Calculated properties

La-Y-In compound La₂YIn₃ (P4/mmm) by r²SCAN → ε2^inter(3 eV) 8.8, ε2^inter(5 eV) 5.2
uranium rhenium boride UReB₃ (P6₃/mmc) by r²SCAN → ε2^inter(0.5 eV) 52, ε2^inter(0.75 eV) 42, ε2^inter(1 eV) 34, ε2^inter(1.25 eV) 30, ε2^inter(1.5 eV) 26, ε2^inter(2 eV) 24
YPd3In2 (P-3m1) by r²SCAN → ε2^inter(0.5 eV) 94, ε2^inter(0.75 eV) 45, ε2^inter(1 eV) 26, ε2^inter(1.25 eV) 20, ε2^inter(1.5 eV) 16, ε2^inter(2 eV) 8.2
Ca2Pd3Bi4 (I4/mmm) by r²SCAN+rVV10 → ε2^inter(0.5 eV) 66, ε2^inter(0.75 eV) 52, ε2^inter(1 eV) 39, ε2^inter(1.25 eV) 28, ε2^inter(1.5 eV) 20, ε2^inter(2 eV) 10
Y-Mg-Au compound Y₂Mg₃Au₂ (C2/m) by r²SCAN → ε2^inter(3 eV) 6.9, ε2^inter(5 eV) 5.6
Ag-Au-In compound Ag₃Au₂In (C2/c) by r²SCAN → ε2^inter(0.5 eV) 100, ε2^inter(0.75 eV) 66, ε2^inter(1 eV) 29, ε2^inter(1.25 eV) 15, ε2^inter(1.5 eV) 10, ε2^inter(2 eV) 8.6
Sc6InAl (P4/mmm) by r²SCAN → ε2^inter(0.5 eV) 53, ε2^inter(0.75 eV) 37, ε2^inter(1 eV) 30, ε2^inter(1.25 eV) 33, ε2^inter(1.5 eV) 28, ε2^inter(2 eV) 15
barium rhodium copper antimonide BaRhCuSb₂ (P4/nmm) by r²SCAN → ε2^inter(0.5 eV) 42, ε2^inter(0.75 eV) 29, ε2^inter(1 eV) 19, ε2^inter(1.25 eV) 15, ε2^inter(1.5 eV) 11, ε2^inter(2 eV) 7.6
niobium oxide NbO₂ (I4₁/amd) by r²SCAN → ε2^inter(3 eV) 1.9, ε2^inter(5 eV) 4.2
strontium iridium zinc silicide Sr₂Ir₃ZnSi₄ (P-4m2) by r²SCAN → ε2^inter(3 eV) 8.6, ε2^inter(5 eV) 6.4
hafnium nickel phosphide Hf₂Ni₁₂P₇ (P-6) by r²SCAN → ε2^inter(0.5 eV) 101, ε2^inter(0.75 eV) 52, ε2^inter(1 eV) 36, ε2^inter(1.25 eV) 32, ε2^inter(1.5 eV) 23, ε2^inter(2 eV) 15
barium gallium silicide Ba₃Ga₂Si₃ (Cmcm) by r²SCAN → ε2^inter(3 eV) 18, ε2^inter(5 eV) 6.4
ScFe3B2 (P6/mmm) by r²SCAN → ε2^inter(0.5 eV) 62, ε2^inter(0.75 eV) 43, ε2^inter(1 eV) 35, ε2^inter(1.25 eV) 34, ε2^inter(1.5 eV) 29, ε2^inter(2 eV) 19
LaRh₆GeAs₃ (P-6m2) by r²SCAN → ε2^inter(3 eV) 15, ε2^inter(5 eV) 8.9
Zr-Rh-Zn compound Zr₂Rh₄Zn₃ (C2/m) by r²SCAN → ε2^inter(0.5 eV) 46, ε2^inter(0.75 eV) 39, ε2^inter(1 eV) 36, ε2^inter(1.25 eV) 34, ε2^inter(1.5 eV) 25, ε2^inter(2 eV) 21
Nb₃BAs (Cmcm) by r²SCAN → ε2^inter(3 eV) 17, ε2^inter(5 eV) 12